Calculated properties

InHoNdLi (space group #216) was studied in r²SCAN, where its density ρ equals 6.63 g/cm³ and its DOS at the Fermi level equals 0.66 per eV per atom.